First-principles data

According to Tersoff (force field), zinc-blende carborundum (remark: doubtful: it includes the strain energy of another functional's geometry) has an E − E(P3m1) of -1415 meV/atom.